* Tl2Au2Se3S (space group Amm2), +2.4% uniaxial strain along [010], other dimensions held: HISS E(ε) − E(0) 1.690 meV per atom, σ_uniaxial (tensile > 0) 0.812 GPa
* ScAl₃N₄ (scandium aluminum nitride) (space group No. 38), [010] axis strained uniaxially by -2.4%: r2SCAN meta-GGA E(ε) − E(0) 5.169 meV per atom, σ_uniaxial (tensile > 0) -6.083 GPa